Simulation summary

La2OSe2 in Cmc21, (1 0 0) slab, t_film = 4.2 Å by DFT-r2SCAN → theoretical minimum direct energy gap 3.164 eV
PbSnPo2 in R-3m, (10-10) surface, 8.0 Å film by DFT-HSE06 → theoretical minimum direct energy gap 0.889 eV
TeAsCl in P63mc, sheet, 2 layers by r2SCAN+D3(BJ) → theoretical minimum direct energy gap 0.753 eV
B4P2AsSb in R3m, (11-20) surface, 6.7 Å film by vdW-DF2 → theoretical minimum direct energy gap 0.881 eV
BaPdO3 in C2/m, (0 1 0) slab, t_film = 5.6 Å by HISS → theoretical minimum direct energy gap 4.158 eV
Cs2CaF4 in I4/mmm, (001) surface, 7.4 Å film by DFT-HSE06 → theoretical minimum direct energy gap 6.872 eV
SbAlTe3 in P21/m by DFT-r2SCAN (remark: doubtful: the gap is so narrow that the bands may be crossed or inverted) → theoretical minimum direct energy gap 0.095 eV
Pt3PdSe8 in R-3m, freestanding sheet, thickness of 2 layers by HSE06+D3(BJ) → theoretical minimum direct energy gap 1.189 eV
CdZn4Te5 in I-4, (100) surface, 14.6 Å film by DFT-HSE06 → theoretical minimum direct energy gap 1.993 eV
Cd4ZnS4Te in I-4m2, (1 0 0) slab, t_film = 6.2 Å by DFT-PBEsol → theoretical minimum direct energy gap 1.067 eV
SrCaCr2O8 in I-4m2 by DFT-HSE06 → theoretical minimum direct energy gap 3.929 eV
CuBO2 in I-42d by DFT-HSE06 → theoretical minimum direct energy gap 3.086 eV